{"compound": "FeCo5", "space_group": "P-62m", "system": "(10-10) surface, 3.7 Å film", "method": "HSE06", "remark": "doubtful: the cells may be in different spin or electronic states, so their differences needn't come from the stated change", "work function [eV]": 4.3}
{"compound": "CaYAuSn intermetallic", "space_group": "F4̄3m, No. 216", "system": "substitutional zirconium on the calcium site (ZrCa), doped with 25% zirconium", "method": "SCAN+rVV10", "average DOS within approximately ±0.4 eV of the Fermi level [states/eV per atom]": 0.548}
{"compound": "silver bromide AgBr₃", "space_group": "R3̄m, No. 166", "system": "(112̄0) surface plane, 4.2 Å thick film", "method": "SCAN+rVV10", "VBM depth below vacuum [eV]": 6.5}
{"compound": "Ni4Co3In3", "space_group": "P2/m", "method": "PBEsol", "magnetic moment [μB/atom]": 0.6}